When HgP2 (space group No. 33) (uniaxially strained by +1.5% along [001]) is calculated with optB88-vdW, the E_strain is 0.939 meV per atom and the uniaxial tensile stress (negative in compression) is 0.865 GPa.
When Mg2Si (space group Fm-3m) (+3% biaxial strain in the (110) plane, other dimensions held) is calculated with mBEEF, the E_strain is 17.49 meV per atom and the ⟨σ∥⟩ (tension positive) is 4.200 GPa.
We ran PBEsol on half-Heusler TiPtGe (space group F-43m) (-3% biaxial strain in the (110) plane) and found that its E_strain is 31.14 meV per atom and its ⟨σ∥⟩ (tension positive) is -9.860 GPa.
When rhombohedral KNbO3 (space group No. 160) ((0001) biaxial strain, ε = +1%) is calculated with PBEsol, the E_strain is 2.243 meV per atom and the ⟨σ∥⟩ (tension positive) is 2.728 GPa.
We ran PBEsol on ordered Mg0.5Zn0.5O (space group No. 31) (+1.6% (001) biaxial strain, out-of-plane dimension fixed) and found that its E_strain is 4.489 meV per atom and its ⟨σ∥⟩ (tension positive) is 4.277 GPa.
When AgNCO (space group No. 11) ((001) biaxial strain, ε = +2%) is calculated with rVV10, the E_strain is 0.865 meV per atom and the ⟨σ∥⟩ (tension positive) is 0.443 GPa.
We ran PET-MAD-S 1.6 (machine-learned potential) on Ag3PS4 (space group No. 215) (+1.5% (111) biaxial strain, out-of-plane dimension fixed) and found that its E_strain is 3.559 meV per atom and its ⟨σ∥⟩ (tension positive) is 1.689 GPa.
When GaAl2PSb2 (space group P3m1) (+1.2% biaxial strain in the (0001) plane) is calculated with PBEsol, the E_strain is 2.666 meV per atom and the ⟨σ∥⟩ (tension positive) is 1.370 GPa.
When zinc-blende GaSb (space group F-43m) (+2.4% biaxial strain in the (111) plane) is calculated with r2SCAN, the E_strain is 12.03 meV per atom and the ⟨σ∥⟩ (tension positive) is 2.639 GPa.
We ran PBEsol on CdN6 (space group No. 5) (uniaxially strained by +2.4% along [100]) and found that its E_strain is 0.748 meV per atom and its uniaxial tensile stress (negative in compression) is 0.693 GPa.
When Pb2Cd2S3Te (space group No. 8) (uniaxially strained by +1.6% along [010]) is calculated with PET-MAD-S 1.6 (machine-learned potential) (remark: doubtful: the cells may differ in a second way, such as a distortion that only some of them made, so their differences needn't come from the stated change), the E_strain is 0.003 meV per atom and the uniaxial tensile stress (negative in compression) is 0.069 GPa.
We ran PBEsol on TaAs (space group I41md) (+3% shear strain between [001] and [110]) and found that its E_strain is 4.115 meV per atom and its stress in shear is 2.650 GPa.
We ran CHGNet 0.3.0 (machine-learned potential) on Pd2Cl5F3 (space group Cm) (-1.2% biaxial strain in the (001) plane) and found that its E_strain is 0.671 meV per atom and its ⟨σ∥⟩ (tension positive) is -0.425 GPa.
We ran PBEsol+D3(BJ) on Sn3Pb2Si3 (space group P3m1) (+0.5% biaxial strain in the (10-10) plane) and found that its E_strain is 0.498 meV per atom and its ⟨σ∥⟩ (tension positive) is 0.532 GPa.
When BiSbAlS4Br (space group No. 8) ((001) biaxial strain, ε = -0.8%) is calculated with r²SCAN+D3(BJ), the E_strain is 0.887 meV per atom and the ⟨σ∥⟩ (tension positive) is -0.760 GPa.
When MoP2 (space group No. 12) ((001) biaxial strain, ε = -3%) is calculated with HISS, the E_strain is 36.78 meV per atom and the ⟨σ∥⟩ (tension positive) is -14.69 GPa.